Formula	Space group	Case	lab value	Theory	Remark	Result
Sn4Ge3	P1	neutral Ge vacancy (site 1 of 6), 28-atom cell	-	DFT-r2SCAN	doubtful: a label or description may not fit the structure that was computed	density of states N(E) averaged over approximately E<sub>F</sub> ± 0.4 eV 0.239 states/eV per atom
Lu2ScCuO6	P-1	-	-	DFT-r2SCAN	-	electron band mass 1.58 mₑ
cubic intermetallic Mg<sub>4</sub>Bi<sub>3</sub>	I-43d, cubic	-	-	OFR2	-	density of states N(E) averaged over approximately E<sub>F</sub> ± 0.4 eV 0.505 states/eV per atom
CuGaSiO4	I212121	Ge substituting for Si, 1 in 4	-	DFT-HSE06	-	calculated width of the largest electronic gap close to E<sub>F</sub> 1.886 eV; calculated HOMO-LUMO energy gap ΔE<sub>HL</sub> 1.886 eV
W2CrTeO12	P1	neutral O interstitial, 32-atom cell	-	DFT-HSE06	-	largest displacement of a host atom 0.437 Å
monoclinic HfZrSeTe<sub>3</sub>	Cm, monoclinic	two-dimensional structure, 1-layer slab	-	rVV10	-	WF 4.89 eV
orthorhombic intermetallic Ni<sub>2</sub>Rh<sub>2</sub>Pd	Immm, orthorhombic	-	-	MACE-MPA-0 (machine-learned potential)	-	mixing energy relative to Rh<sub>4</sub>Pd and Ni<sub>4</sub>Pd in the Immm structure 4.826 meV per atom
intermetallic Nb<sub>5</sub>Al<sub>3</sub>	-	film with its surfaces parallel to the (101) planes, thickness ≈ 11 Å	-	SCAN+rVV10	-	calculated bandgap energy 0.00 eV
tetragonal intermetallic BaGaAl	P4/nmm, tetragonal	neutral gallium monovacancy, 24-atom cell, chemical potentials of the pure elements	-	OFR2	doubtful: it includes the strain energy of another functional's geometry	E<sub>f</sub> 2.13 eV
trigonal lead manganese oxide (PbMn<sub>2</sub>O<sub>6</sub>)	P-31m, trigonal	vanadium substituting for manganese, site fraction 1/6	-	DFT-PBEsol	not the ground state	lattice parameter a 4.928 Å; length of lattice vector c 4.696 Å; average distance from the dopant site to its 6 nearest neighbors 1.863 Å; lattice volume change on a per-atom basis 1.526 %
Be2C	Fm-3m	-	cohesive energy = 5.12 eV per atom (cubic, atomization energy from thermochemical data at 298 K)	AFQMC	-	cohesive energy per atom 5.177 eV/atom
tetragonal Hg<sub>2</sub>SnGeP<sub>4</sub>	I-4, tetragonal	-	-	DFT-PBEsol	-	formation enthalpy 0.01 eV/atom